Simulation summary

crystal & space group & functional & remark & HSE06 conduction-band effective mass in the heavy-mass direction [m₀] \\
\hline
Ca3Al3NbSi2O14 & P321 & HSE06 & or more & 50 \\
14H-carborundum & - & HSE06 & or more & 50 \\